DFT-PBEsol gives CaPd2Ga3 in P6/mmm, No. 191 an elastic constant C33 of 218.7 GPa, an elastic constant C44 of 46.80 GPa, a Poisson's ratio (Hill average) of 0.302, a longitudinal speed of sound in a polycrystal of 4.757 km/s, a transverse speed of sound in a polycrystal of 2.533 km/s and an elastic Debye temperature of 325.0 K.
DFT-PBEsol predicts that Ru2NiGa in P4/mmm, No. 123 has an elastic Debye temperature of 457.6 K.
DFT-PBEsol predicts that SrAgZn2In in Imm2, No. 44 has a resistivity at 300 K of 16.4 μΩ cm.
rigid-ion Morse (force field) predicts that ordered Mg0.8Zn0.2O in I4/m, No. 87 (ε_biax = +1.5% in the (100) plane) has a volume of 9.6 Å³/atom.
MACE-MPA-0 (machine-learned potential) gives AgLaO2 in P63/mmc, No. 194 a formation energy of -2.16 eV/atom.
rVV10 gives PtSnS2Te2 in P3m1 (remark: doubtful: it relaxed to a cell whose proportions differ from the given one's by over 8%) a formation energy of -0.39 eV/atom.
DFT-PBEsol gives VZrTa2Ge2 in I4mm, No. 107 a density of states within about 0.2 eV of the Fermi level of 0.549 states/eV per atom, a shear modulus (Hill average) of 48.30 GPa, a Young's modulus (Hill average) of 131.9 GPa, an elastic constant C11 of 200.3 GPa, an elastic constant C12 of 183.8 GPa and an elastic constant C13 of 96.67 GPa.
HISS predicts that PbCdSnS3 in P3m1, No. 156 ((0001)-plane biaxial strain: +1.5%, cell clamped out of plane) has a computed band gap of 1.24 eV.
DFT-r2SCAN gives La2CrMoO8 in C2, No. 5 (remark: doubtful) a bulk modulus of 129 GPa.
DFT-r2SCAN predicts that TaHfInC in P-6m2, No. 187 has a density of 12.34 g/cm³, a mean distance to the nearest neighbour of 2.431 Å, a lattice constant a of 3.202 Å, a lattice constant c of 14.74 Å and a mean distance from the Hf site to its 3 nearest neighbours of 2.246 Å.
HSE06+D3 predicts that montroydite (HgO) in Pnma (+1% biaxial strain in the (001) plane) has a computed band gap of 2.59 eV. In experiments on unstrained HgO (Pnma), the band gap is 2.2 eV.
optPBE-vdW predicts that IrPdCuGa in F-43m, No. 216 has a density of states within about 0.2 eV of the Fermi level of 0.371 states/eV per atom and a mean Fermi velocity of 5.488 10⁵ m/s.
DFT-PBEsol gives SrRhNi in Imma, No. 74 a density of states within about 0.2 eV of the Fermi level of 0.849 states/eV per atom, a shear modulus (Hill average) of 45.80 GPa, a Young's modulus (Hill average) of 120.3 GPa, a Drude plasma energy (mean over directions) of 3.684 eV, a resistivity times mean free path, ρλ (mean over directions) of 13.47 10⁻¹⁶ Ω m² and a Poisson's ratio (Hill average) of 0.314.
DFT-HSE06 predicts that SrPtAl2 in R-3m, No. 166 has a volume of 23.0 Å³/atom.
DFT-r2SCAN gives delafossite-type CuTaN2 (at the lattice parameters of NaTaN2) (remark: doubtful) an electron effective mass of 0.83 m_e.
PET-OMat-S (machine-learned potential) predicts that WHfNbO6 in P312 (on the lattice of WHfTiO6) has a lowest optical phonon at the zone centre (negative if imaginary) of 39.47 cm⁻¹.
DFT-r2SCAN gives Y2ScGa6 in P6/mmm, No. 191 a density of states within about 0.2 eV of the Fermi level of 0.395 states/eV per atom.
evGW0@r2SCAN gives Cu2CdSnTe3S in Cm, No. 8 a computed band gap of 0.30 eV.
r2SCAN+SOC gives Mn2Ge in P63/mmc, No. 194 a density of states within about 0.2 eV of the Fermi level of 0.499 states/eV per atom, a largest spin moment on one atom of 3.406 μB and a largest orbital moment on one atom, in size of 0.014 μB.
DFT-PBEsol gives ordered Mg0.5Cd0.5Sc4Zr in I4/mmm, No. 139 a volume of 22.7 Å³/atom.
rVV10 gives As2S3 in Pnma a computed smallest direct gap of 1.114 eV. Measurements on As2S3 (phase not stated) find a smallest direct gap of 2.9 eV (single crystal, 10 K, strong direct-transition edge, optical absorption).
DFT-PBEsol gives RbAgF5 in C2/m, No. 12 (remark: doubtful: two programs disagree under PBEsol) a volume of 16.5 Å³/atom.
DFT-r2SCAN predicts that Ca2Au3Si in Pmm2, No. 25 has a volume of 21.8 Å³/atom.
LDA (VWN) gives Ti2GeN in R-3m, No. 166 a computed band gap of 0.00 eV.